Simulation summary

InY₄N₃ (0001) (P6₃/mmc) by r²SCAN+rVV10 -> E_surf 1.69 J/m²
NaSbSe₂ (R-3m) by DD-RSH-CAM with spin-orbit coupling -> calculated lowest direct band-to-band transition energy minus band gap in DD-RSH-CAM 0.21 eV
Sc8ZrN6 (R-3), interstitial S by r²SCAN -> binding energy for single-S insertion 3.92 eV, V(host + one S atom) − V(host) 13.3 Å³, net cell magnetic moment change ΔM for one added S atom 0.00 Bohr magnetons
InCu₃Te₄ (P-4m2), neutral copper monovacancy, copper chemical potential at its upper limit by r²SCAN+rVV10 -> energy of formation 0.65 eV